Computed values

Compound; Case; Theory; Remark; Ea,app (from the gas-phase reactant) [eV]
reaction Ru(C6H6)(chd)* → Ru(chd)* + C6H6* on Al-terminated RuAl(100) precovered with 1.9 CH3CH(CH2)CH3 per nm²; 1.61 nm² cell, chd: 1,3-cyclohexadiene; RPBE//rev-vdW-DF2; only an estimate, as no saddle converged; 2.29
MoO₂Cl₂* dissociation to MoO₂Cl* + Cl* on CO/Mo(321) with 7.2 CO species/nm²; slab cell with a surface area of 1.11 nm²; optB88-vdW//rev-vdW-DF2; "the same calculation in rev-vdW-DF2 missed its lab check on clean surfaces' barriers; the barrier may be too high, as the path starts above the reactants' lowest state; the surface itself rearranges; the layer rearranges into a higher form than its reference, and a lower one may exist"; -3.82
the reaction SiHCl3* → SiCl3* + H* on Si-terminated Mo3Si(110) precovered with 14.8 F per nm²; 1.35 nm² cell; RPBE//rev-vdW-DF2; "the layer has a lower arrangement that the search missed; the surface itself rearranges; counts from the reactant's rearranged layer; the top may be too high, as its layer is in a higher form than the reactant's; may include a further rebuilding of the surface; the barrier may be too low, as DFT didn't follow the whole path"; 2.81
CH₃OH* → CH₃O* + H* on Ru(0001) precovered with 5.9 Cl/nm²; slab cell with a surface area of 1.02 nm²; rev-vdW-DF2; "this method missed its lab check on clean surfaces' barriers; any barrier to entering the layer is left out"; 0.07
reaction Ni(CH2CHCH2)(Cp)* → Ni(cyclo[CCHCHCHCH])(CH2CHCH2)* + H* on Ni-terminated δ-Ni2Si(100) (axes b < a < c) precovered with 5.7 CH3 per nm²; slab cell with a surface area of 1.05 nm²; optB88-vdW//rev-vdW-DF2; "the same calculation in rev-vdW-DF2 missed its lab check on clean surfaces' barriers; the layer rearranges into a higher form than its reference, and a lower one may exist; the barrier may be too low, as DFT didn't follow the whole path; any barrier to entering the layer is left out"; -0.31
Si₃H₈(ads) → SiH₃SiH₂(ads) + SiH₃(ads) on the Si-terminated (101̄2) surface of TaSi₂ at a N(CH₃)₂ precoverage of 3.9 nm⁻²; slab cell with a surface area of 1.53 nm²; r²SCAN+rVV10//rev-vdW-DF2; "the same calculation in rev-vdW-DF2 missed its lab check on clean surfaces' barriers; the surface itself rearranges; the layer rearranges into a higher form than its reference, and a lower one may exist; only an estimate, as no saddle converged"; 0.45
reaction AlCpI2* → AlCpI* + I* on Al/Co-terminated CoAl(110); -; RPBE//rev-vdW-DF2; close to its periodic image, so may depend on the cell's size; -1.68
elementary step (CH₃)₂NNH₂* ⟶ CH₃N(CH₂)NH₂* + H* on an Ir(111) surface precovered with hexafluoroacetylacetonate at 1.9 nm⁻²; 1.61 nm² cell, hfac: hexafluoroacetylacetonate; optB88-vdW//rev-vdW-DF2; "the same calculation in rev-vdW-DF2 missed its lab check on clean surfaces' barriers; any barrier to entering the layer is left out"; -1.39
reaction Ni(EtCp)2* → Ni(EtCp)* + (EtCp)* on Ni(111); -; RPBE//rev-vdW-DF2; only an estimate, as no saddle converged; 1.15
elementary step CH₃CH₂I* → C₂H₅* + I* on Rh(111) precovered with 1.9 cyclopentadienyl groups per nm²; slab cell with a surface area of 1.57 nm²; rev-vdW-DF2; "this method missed its lab check on clean surfaces' barriers; any barrier to entering the layer is left out"; -0.76
*SiCl₂F₂ → *SiClF₂ + *Cl on Mo₅Si₃(110) (Si-terminated); -; RPBE//rev-vdW-DF2; -; 0.96
reaction AlH2(EtCp)* → AlH2* + (EtCp)* on Al-terminated Ni2Al3(10-11); -; rev-vdW-DF2; this method missed its lab check; -1.96
SiH₃Cl* → SiH₃* + Cl* step on Co/Si-terminated CoSi(100) carrying 3.2 preadsorbed N,N'-dimethylacetamidinate (Me-amd) ligands per nm²; 1.56 nm² cell, Me-amd: N,N'-dimethylacetamidinate; rev-vdW-DF2; "this method missed its lab check on clean surfaces' barriers; the layer has a lower arrangement that the search missed"; 0.07
reaction Al(CH3CH(CH2)CH3)2(Cp)* → Al(CH3CH(CH2)CH3)(Cp)* + CH3CH(CH2)CH3* on Al/Cu-terminated η2-CuAl(001) (axes b < c < a); -; r²SCAN+rVV10//rev-vdW-DF2; the same calculation in rev-vdW-DF2 missed its lab check; -1.73
splitting of surface-bound SiH₂I₂ into adsorbed SiHI₂ and one hydrogen adatom on the silicon-terminated (112) face of tetragonal WSi₂ precovered with 5.6 iodine atoms per square nanometer; slab cell with a surface area of 1.24 nm²; RPBE//rev-vdW-DF2; "the layer has a lower arrangement that the search missed; the barrier may be too high, as the path starts above the reactants' lowest state; the surface itself rearranges; the layer rearranges into a higher form than its reference, and a lower one may exist; may include a further rebuilding of the surface; a lower path, on which other bonds change too, may exist"; 3.78
reaction Ni(iPr-dad)2* → Ni(iPr-dad)* + iPr-dad* on Al/Ni-terminated NiAl(110) precovered with 7.3 CH3 per nm²; 1.64 nm² cell, iPr-dad: 1,4-diisopropyl-1,4-diazabutadiene; RPBE//rev-vdW-DF2; -; 2.80